Simulation summary

irarsite (IrAsS) (P2_13), (1 0 0) slab / r²SCAN (remark: on (100), next to As and Ir) / E_ads(dissociated H2, adjacent fragments, r2SCAN) -1.28 eV
cubic Sn4Cd4AgRh4Li3(1 1 0) surface (P-43m) / r²SCAN (remark: on the LiRhCdSn side of (110), next to Rh) / E_ads(dissociated H2, adjacent fragments, r2SCAN) -0.57 eV
orthorhombic Cu2GeSe3(0 1 0) surface / r²SCAN (remark: on (010), next to Se) / E_ads(dissociated H2, adjacent fragments, r2SCAN) 0.88 eV
Mo2OsAs7 (I4/mmm), (112) surface / r²SCAN (remark: on (112), next to Os) / E_ads(dissociated H2, adjacent fragments, r2SCAN) -0.63 eV
hexagonal SnCdRhLi(10-10) surface (P6_3mc) / r²SCAN (remark: on (10−10), next to Rh) / E_ads(dissociated H2, adjacent fragments, r2SCAN) -1.01 eV
LaCoGe3 (I4mm), (100) surface / r²SCAN (remark: on (100), next to Co and La) / E_ads(dissociated H2, adjacent fragments, r2SCAN) -0.74 eV
rhombohedral Al3GaRh2Mn(01-15) surface (R3m) / r²SCAN (remark: on the second side of (01−15), next to Mn and Rh) / E_ads(dissociated H2, adjacent fragments, r2SCAN) -0.82 eV
orthorhombic Ir3BaO6(0 0 1) surface (Cmcm) / r²SCAN (remark: on (001), nearest to Ba and O) / E_ads(dissociated H2, adjacent fragments, r2SCAN) 0.57 eV
Na6Bi2O (R-3), (10-14) surface / r²SCAN (remark: on (10−14), next to Na and O) / E_ads(dissociated H2, adjacent fragments, r2SCAN) -0.56 eV
Heusler SnCuNi2(1 1 0) surface / r²SCAN (remark: on (110), next to Cu and Ni) / E_ads(dissociated H2, adjacent fragments, r2SCAN) -0.60 eV
orthorhombic Ga5Ir2Sc5(1 3 0) surface (Immm) / r²SCAN (remark: on (130), nearest to Ga) / E_ads(dissociated H2, adjacent fragments, r2SCAN) -0.68 eV
IrN3F3 (P212121), (011) surface / r²SCAN (remark: on (011), next to F and Ir) / E_ads(dissociated H2, adjacent fragments, r2SCAN) -0.76 eV
K6Bi2O (C2/c), (111) surface / r²SCAN (remark: on (111), next to K and O) / E_ads(dissociated H2, adjacent fragments, r2SCAN) -1.10 eV
tetragonal Ga4Co3Mg9O9(0 0 1) surface (P4/mmm) / r²SCAN (remark: on the Ga side of (001), next to Ga) / E_ads(dissociated H2, adjacent fragments, r2SCAN) -0.78 eV
half-Heusler ScPtSb (F-43m), (110) surface / r²SCAN (remark: on (110), next to Pt and Sc) / E_ads(dissociated H2, adjacent fragments, r2SCAN) -0.77 eV
hexagonal Nb6In2P3S6(0001) surface (P-62m) / r²SCAN (remark: on (0001), next to In) / E_ads(dissociated H2, adjacent fragments, r2SCAN) 0.87 eV
Cu2HgGeSe3S (Cm), (010) surface / r²SCAN (remark: on (010), next to Cu, Hg and Se) / E_ads(dissociated H2, adjacent fragments, r2SCAN) 0.17 eV
cubic ordered GaAs0.25P0.75(1 0 0) surface (P-43m) / r²SCAN (remark: on (100), next to Ga) / E_ads(dissociated H2, adjacent fragments, r2SCAN) -0.81 eV
NaYSnO4 (Pnma), (112) surface / r²SCAN (remark: on (112), next to O and Y) / E_ads(dissociated H2, adjacent fragments, r2SCAN) -0.69 eV
rhombohedral Bi4CuNiMg2Lu2(01-18) surface (R3m) / r²SCAN (remark: on the second side of (01−18), next to Lu and Ni) / E_ads(dissociated H2, adjacent fragments, r2SCAN) -0.66 eV
orthorhombic Mo2Ca3O7(1 0 0) surface (Cmc2_1) / r²SCAN (remark: on (100), next to Ca and O) / E_ads(dissociated H2, adjacent fragments, r2SCAN) -0.02 eV
tetragonal ZnPt2Ti(1 1 2) surface (I4/mmm) / r²SCAN (remark: on (112), next to Pt and Ti) / E_ads(dissociated H2, adjacent fragments, r2SCAN) -0.44 eV
rhombohedral GaIn4Pd4Rh(11-20) surface (R3m) / r²SCAN (remark: on (11−20), next to Pd and Rh) / E_ads(dissociated H2, adjacent fragments, r2SCAN) -0.14 eV
cubic Ni3MgN(1 1 1) surface (Pm-3m) / r²SCAN (remark: on (111), next to Mg and Ni) / E_ads(dissociated H2, adjacent fragments, r2SCAN) -1.48 eV
IrInSn (F-43m), (110) surface / r²SCAN (remark: on (110), next to Ir) / E_ads(dissociated H2, adjacent fragments, r2SCAN) -0.80 eV
orthorhombic ThLa2SiTe3(1 1 0) surface (P2_12_12_1) / r²SCAN (remark: on (110), next to La and Si) / E_ads(dissociated H2, adjacent fragments, r2SCAN) -0.88 eV
cubic Al2IrLi(1 1 1) surface (Fm-3m) / r²SCAN (remark: on (111), next to Al, Ir and Li) / E_ads(dissociated H2, adjacent fragments, r2SCAN) -0.63 eV
orthorhombic Mg2SrN2(0 0 1) surface (Pnma) / r²SCAN (remark: on (001), next to Mg, N and Sr) / E_ads(dissociated H2, adjacent fragments, r2SCAN) -2.16 eV
Ti2Cd2B3 (P-3m1), (0001) surface / r²SCAN (remark: on (0001), next to Cd) / E_ads(dissociated H2, adjacent fragments, r2SCAN) 1.12 eV
HgZn36Mn2PtTe40 (Pm), (010) surface / r²SCAN (remark: on the HgZn2PtTe4 side of (010), next to Pt) / E_ads(dissociated H2, adjacent fragments, r2SCAN) -0.52 eV
RuZnSn (Cmcm), (001) surface / r²SCAN (remark: on (001), next to Ru) / E_ads(dissociated H2, adjacent fragments, r2SCAN) -1.16 eV
tetragonal SnPt2Sc2Te(1 1 2) surface (P-4m2) / r²SCAN (remark: on (112), next to Pt, Sc and Sn) / E_ads(dissociated H2, adjacent fragments, r2SCAN) -1.21 eV